Simulation summary

Within MS-PBEl, a neutral vacant Al site (VAl) (site 1 of 2) in Hf$_{3}$Al$_{2}$Sr$_{3}$O$_{12}$ (R3) (40-atom cell) is found to have a calculated maximum gap around the Fermi energy of 3.415 eV and a calculated electronic gap between occupied and empty levels of 0.707 eV.
Cu$_{3}$PtY$_{3}$La (Pmm2) was studied in MACE-MPA-0 (machine-learned potential), where its v$_{t}$ (polycrystal) equals 1.696 km/s and its Debye temperature (elastic) equals 199.8 K.
A neutral vacant Cs site (VCs) in AuCuCs$_{2}$Cl$_{2}$Br$_{4}$ (I4/mmm) (30-atom cell, from the pure elements) was studied in PET-OMat-S (machine-learned potential), where its formation energy equals 4.31 eV.
Within HSE06, a neutral vacant Ru site (VRu) (next to 6 Ru, 7 Si and 1 Ti) in Ru$_{6}$TiSi$_{5}$ (C2/m) (36-atom cell) is found to have a N(E) within ~0.4 eV of E$_{F}$ of 0.162 states/eV per atom.
Within r2SCAN, neutral antisite P on the Ru sublattice (PRu) in FeRuP$_{2}$ (Pmc2$_{1}$) (32-atom cell, from the pure elements) (remark: doubtful) is found to have a formation energy of 3.72 eV.
Within PBEsol, Pd substituting for Ag (PdAg) (9-fold site) in Al$_{6}$Ag$_{4}$Ca (P-6m2) (1 in 12) is found to have a substitutional energy of -2.05 eV.
Ru$_{6}$TiTa (Pmm2) was studied in BEEF-vdW, where its N(E) within ~0.4 eV of E$_{F}$ equals 1.078 states/eV per atom.
N substituting for C (NC) (site 2 of 2) in GaHf$_{4}$C$_{3}$ (P6$_{3}$/mmc) (1 in 18) was studied in PBEsol (remark: doubtful), where its substitutional energy equals -1.95 eV.
Within r2SCAN+rVV10, the (100) surface of TaRuO4 (I41md) (10.2 Å film) is found to have a magnetic moment of 0.17 μB/atom.
Within LDA, Sn$_{3}$Cu$_{2}$ (R-3c) is found to have a N(E) within ~0.2 eV of E$_{F}$ of 0.423 states/eV per atom.
Within SG4, a neutral vacant Ir site (VIr) (site 1 of 3) in Ga$_{3}$CuIr$_{4}$La$_{2}$ (P-4m2) (30-atom cell, from the pure elements) (remark: doubtful: it includes the strain energy of another functional's geometry) is found to have a formation energy of 1.53 eV.
the (101) La$_{2}$MgP$_{2}$ surface (P4/mbm) (10.6 Å film) was studied in optB86b-vdW, where its calculated band-gap energy equals 0.00 eV.
Neutral antisite Mo on the Te sublattice (Mo$_\text{Te}$) (site 3 of 4) in VMo$_{3}$Te$_{8}$ (Imm2) (24-atom cell) was studied in rVV10, where its average outward movement of the atoms coordinating the defect site equals -0.176 angstrom and its largest atomic shift in the host crystal equals 0.184 angstrom.
Within r2SCAN, the (100) Mn$_{2}$BaPAs surface (I4mm) (3.8 Å film) is found to have a work function Φ of 3.84 eV.
Within HSE06, Ni$_{3}$Rh$_{3}$IrMo (P-4m2) is found to have a mean atomic volume of 12.7 Å^3/atom.
The (110) surface of PdSn (Pnma) (9.9 Å film) was studied in PBEsol, where its work function Φ equals 4.47 eV.
Zn$_{3}$PtPd$_{3}$Mn (Pmmm) was studied in LDA, where its N(E) within ~0.4 eV of E$_{F}$ equals 0.299 states/eV per atom, its near-E$_{F}$ spin polarization equals -19.30 % and its maximum site-projected spin moment equals 3.799 μ_B.
Within PBEsol, Mn$_{5}$Ta$_{4}$Ti (P4/mmm) is found to have a compression modulus of 244 GPa.
Within BEEF-vdW, SnCsF$_{2}$Br (Cm) is found to have a calculated smallest direct gap of 3.114 eV.
Within MACE-MPA-0 (machine-learned potential), Pd substituting for Ni (PdNi) (next to 4 Fe, 5 Ni and 3 Pt) in Ni$_{4}$Pt$_{3}$Co$_{2}$Fe$_{3}$ (Pm) (1 in 8) is found to have a substitutional energy of 0.09 eV.
Within PBEsol, Cu substituting for Pd (CuPd) in Zn$_{2}$PdMg$_{5}$ (Fmmm) (1 in 4) is found to have an average distance from the impurity site to the 10 nearest atoms of 2.904 angstrom and a relative change in volume per atom of 0.226 %.
Neutral antisite Fe on the Pt sublattice (FePt) (next to 5 Ni and 8 Pt) in NiPtFe (P4mm) (24-atom cell, from the pure elements) was studied in PBEsol, where its formation energy equals -0.22 eV.
VPt3S8 (P-3m1) was studied in r2SCAN+rVV10, where its length of lattice vector a equals 3.504 angstrom and its cell length c equals 20.96 angstrom.
the (100) Ga$_{3}$IrCa surface (I4mm) (6.3 Å film) was studied in r2SCAN, where its average nearest-neighbor distance equals 2.587 angstrom, its height difference between the highest and lowest nuclei in the film equals 4.554 angstrom and its smallest interatomic separation equals 2.414 angstrom.
Within HSE06, S substituting for O (S$_\text{O}$) (2-fold site) in V$_{2}$Ni$_{2}$O$_{7}$ (C2/m) (1 in 21) is found to have a calculated maximum gap around the Fermi energy of 2.417 eV, a calculated electronic gap between occupied and empty levels of 2.417 eV, a total spin moment per cell of 12 μ_B and a maximum site-projected spin moment of 1.762 μ_B.
Within r2SCAN, a neutral Al-on-Ti antisite in Ti2MnFePt2Al2 (P-4m2) (32-atom cell) is found to have a N(E) within ~0.4 eV of E$_{F}$ of 0.442 states/eV per atom, a near-E$_{F}$ spin polarization of 0.27 %, a total spin moment per cell of 14.78 μ_B and a maximum site-projected spin moment of 3.957 μ_B.
Within r2SCAN, neutral antisite Au on the Cr sublattice (AuCr) in Au$_{2}$Cr (I4/mmm) (24-atom cell, Au-rich) is found to have a formation energy of 0.21 eV.
Within r2SCAN, Bi substituting for Be (BiBe) in zinc-blende BeS (F-43m) (6.25% Bi) is found to have a length of lattice vector a of 4.976 angstrom, an average distance from the impurity site to the 4 nearest atoms of 2.651 angstrom and a relative change in volume per atom of 6.480 %.
Within N12, Pd substituting for Ru (PdRu) in Ru$_{2}$B$_{3}$ (P6$_{3}$/mmc) (6.25% Pd) is found to have a N(E) within ~0.4 eV of E$_{F}$ of 0.245 states/eV per atom.
Within PBEsol, GaNiFeMn (F-43m) is found to have a compression modulus of 209 GPa.
Within LDA, neutral antisite Cl on the Br sublattice (ClBr) in MnRb$_{2}$Cl$_{5}$Br (I4mm) (36-atom cell) is found to have a calculated maximum gap around the Fermi energy of 0.947 eV and a calculated electronic gap between occupied and empty levels of 0.947 eV.
Within HSE06, a (001) film of Ba4PtP (about 10 Å thick (on the ordered crystal's own axes)) is found to have a work function Φ of 2.31 eV.